First-principles data

Within PBE+D3(BJ), Mo2VReS8 (P-6m2) is found to have a N(E) within ~0.4 eV of E_F of 0.360 states/eV per atom, a spin polarisation in the vicinity of the Fermi level of 4.41 % and a highest spin magnetic moment among all atomic sites of 0.569 μ_B.
Within WC, Si3C5 (P-43m) (-1.5% biaxial strain in the (001) plane) is found to have a strain energy of 7.733 meV per atom and an average in-plane stress (σ_xx + σ_yy)/2 (tensile > 0) of -8.243 GPa.
Ba2 Hf3 O9 Sr1 (P-3m1, no. 164) was studied in r2SCAN+rVV10 (remark: doubtful), where its reciprocal of the direction-averaged inverse hole effective mass equals 1.225 m_0.
Within PBE+D3(BJ), Bi1 Te4 V1 (P-6m2, no. 187) is found to have a net spin moment of 0.14 μ_B/atom.